First-principles data

We ran anisotropic Eliashberg theory in r²SCAN on Mo3C2 (R-3c) and found that its superconducting transition temperature from anisotropic Eliashberg theory with the r2SCAN functional is 25.5 K. In experiments on Mo3C2 (complex hexagonal, P63/mmc), the superconducting temperature is 9 K (transition midpoint, quenched, sensitive to quench severity).
When PdOsS3 (P2/m) is calculated with r²SCAN+rVV10, the ρ is 7.78 g/cm^3, the energy relative to the most stable decomposition products is 72 meV/atom, the atomization energy per atom is 4.89 eV atom⁻¹ and the Fermi-level density of states is 0.09 per eV per atom.
We ran PET-MAD, harmonic, on a structure that the potential relaxed and DFT didn't on Ba2Y2S5 (P21/m) and found that its wavenumber of the lowest-lying q = 0 optical phonon computed with an ML potential (negative for an unstable mode) is 22 1/cm, its highest Γ-point phonon frequency without LO-TO splitting (machine-learning potential) is 316 1/cm, its lowest phonon frequency at cell-doubling wavevectors from a machine-learning potential (negative if imaginary) is -2 1/cm and its maximum phonon frequency (machine-learning potential) is 334 1/cm.
When Sn4Si (P3) is calculated with r²SCAN, the formation enthalpy is 0.07 eV atom⁻¹.
We ran r²SCAN on Ba2La2NiAs4 (P63/mmc) and found that its atomic volume is 29.4 Å³/atom.
When ThFe2B2 (I4/mmm) (double counting: fixed, bands: pbesol, kelvin: 600) is calculated with PBEsol+DMFT at 600 K with a fixed double counting, paramagnetic, the charge gap of the paramagnetic DMFT solution is 0.0 eV, the DMFT mass enhancement is 1.67, the electronic specific heat coefficient γ per formula unit from dynamical mean-field theory is 25.0 mJ/(mol K²), the DMFT long-time local moment along one axis in the paramagnetic state, maximum over sites is 0.60 Bohr magnetons and the highest DMFT-calculated instantaneous local moment along the quantization axis is 1.84 Bohr magnetons.
When NbP2Se6 (P1) is calculated with r²SCAN+rVV10, the ρ is 4.52 g/cm^3, the energy relative to the most stable decomposition products is 41 meV/atom and the atomization energy per atom is 3.70 eV atom⁻¹.
When the Mn2CuAl(100) surface (Fm-3m) is calculated with r²SCAN, the surface energy is 1.84 J m⁻².